Computed values

Calculations on rhombohedral Pd4Mo (R-3m) (biaxially strained by +0.75% in the (0001) plane) with SevenNet-0 (machine-learned potential) yield a minimum optical phonon frequency ω_min at the Γ point (imaginary modes negative) of 51.97 cm⁻¹.

Calculations on rhombohedral Mn4ZnS2Te3 (R3m) with PET-OMat-S (machine-learned potential) yield a minimum optical phonon frequency ω_min at the Γ point (imaginary modes negative) of 23.69 cm⁻¹.

Calculations on trigonal Co2ZrP2 (P-3m1) (external pressure of 4.5 GPa) with r²SCAN yield a minimum optical phonon frequency ω_min at the Γ point (imaginary modes negative) of 178.4 cm⁻¹.

With HSE, we obtain for orthorhombic Ag5Pd (Cmmm) (+2.4% biaxial strain in (100), no Poisson relaxation) a minimum optical phonon frequency ω_min at the Γ point (imaginary modes negative) of 79.77 cm⁻¹.